Ta2Sc4O11 in #2; GW (G0W0 from r2SCAN); calculated smallest direct gap 5.461 eV
Zn3NaKO4 in #8, under biaxial strain of +1.5% in the (001) plane; PBEsol; E_strain 1.686 meV atom⁻¹; direction-averaged in-plane stress σ_ip (positive for tension) 1.431 GPa
CSe2 (carbon diselenide) in #64, under an applied pressure of 1 GPa; LDA; atomic volume 22.8 Å^3/atom
Ta2Ni3 in P4/nmm, +0.5% biaxial strain in the (001) plane; EAM (force field) (remark: doubtful: it relaxed to a cell whose proportions differ from the given one's by over 8%); atomic volume 13.3 Å^3/atom
PdIrGe in #129, under biaxial strain of -1% in the (100) plane; r2SCAN; atomic volume 15.7 Å^3/atom
Ti3Ru2Cu in I4/mmm, I4/mmm order with 67% unlike pairs; PBEsol; density of states within about 0.4 eV of the Fermi energy 0.695 states/eV per atom; energy relative to the ordered P4/mmm structure 19.13 meV atom⁻¹
AlCu2Pt2Co in #42, under an applied pressure of 12 GPa; EAM (force field) (remark: doubtful: it relaxed to a cell whose proportions differ from the given one's by over 8%); atomic volume 12.5 Å^3/atom
Co2W in #12, under an applied pressure of 12 GPa; HISS; calculated energy band gap 0.00 eV